First-principles data

Compound & Symmetry & System & Functional & Remark & Surface energy [J/m^2] \\
\hline
Sc5Fe & C2/m & (100) surface, 15.3 Å film & MACE-MPA-0 (machine-learned potential) & - & 0.8 \\
K5CuSb2(10-10) slab & R-3m & 6.8-Å-thick slab & PBEsol & - & 0.4 \\
BaPtZn3(1 0 0) slab & I4mm & 6.6-Å-thick slab & LDA & doubtful: it includes the strain energy of another functional's geometry & 1.2 \\
RbKZn2P2 & P-3m1 & (11-20) surface, 8.1 Å film & HSE12 & doubtful: it includes the strain energy of another functional's geometry & 0.5 \\